Simulation summary

1. Al₂Ba in Fd-3m, no. 227: r²SCAN ρ(300 K) 32.0 μΩ cm
2. YPd2Si in Pnma: r²SCAN ρ(300 K) 64.0 μΩ cm
3. C₃Ti₂Zr₂ in C2/m, no. 12: r²SCAN ρ(300 K) 23.0 μΩ cm
4. La8As3SeS4 in R-3m: r²SCAN ρ(300 K) 27.0 μΩ cm